First-principles data

1. Hf3AlP (Cmcm): MS-B86bl density of states within about 0.4 eV of the Fermi energy 0.625 states/eV per atom
2. ordered Rb0.5K1.5AgSb (Pm), neutral V_{K} center (site 3 of 3), 32-atom supercell, referenced to the pure elements: PBEsol E_f 1.67 eV
3. ordered Mg0.5Hg0.5SnAs2 (I-4), Ga_{Sn} center (site 1 of 2), site fraction 1/8: r²SCAN a-axis lattice constant 6.076 Å, lattice constant c 11.97 Å, average of the 4 shortest interatomic distances from the doping site 2.469 Å, atomic volume change ΔΩ/Ω_0 -1.515 %
4. ordered Sn0.5GeSi1.5N4 (Imm2), neutral V_{N} center (next to 2 Ge and 2 Si), 28-site supercell: LDA (remark: doubtful) total spin moment m_s of the cell 0.361 μB, maximum site-projected spin moment 0.142 μB